Simulation summary

HSE06 ΔSCF on r2SCAN+rVV10 geometries gives a Cl atom (bonded to Hf of the surface) of reacted SiCl4 (split into Cl3Si (on Hf and O) and Cl (on Hf)) on F-terminated monoclinic HfO2(001) (7.6 bridging F/nm²) (coverage 0.95 × 10¹⁴ cm⁻²) (remark: not checked against measurements; one of several forms of this termination; the surface is metastable, as it has a lower form; other products may be lower) a Cl 2p3/2 core-electron binding energy shift (ΔCEBE) relative to Cl bound to Si in an isolated SiCl4 molecule of -3.04 eV.